compound & case & method & remark & harmonic vibrational wavenumber ν̃ [cm^-1] \\
\hline
Si(100)-(2×1):H,OH (one of each per dimer, OH at the same end of every dimer in a row) & band of the Si-H stretch of SiH bonded to three Si (one mode per cell) at the reacting site after the step O-H* + O-HfCl3* → (O)2HfCl2* + HCl (earlier: HfCl4 binds at O-H and loses Cl as HCl), 1.2 nm² cell & PBEsol & the product may have lower forms & 2097 \\